Computed values

| Crystal | System | Theory | Remark | Integrated IR absorption intensity per cell, polarised along the surface normal [km/mol] |
|---|---|---|---|---|
| hydrogen-terminated silicon (100)-(2×1) with one hydrogen atom at each end of every dimer | band of the Si-Si stretch of Si bonded to C, two O and Si (mixed with the motion of the slab's own bonds; one mode per cell) at the reacting site after the step Si-H* + Si(nPr)(OMe)3 → Si-Si(nPr)(OMe)2* + MeOH, supercell cross-section 1.2 nm² | rev-vdW-DF2 | not checked against measurements; the product may have lower forms | 9.0 |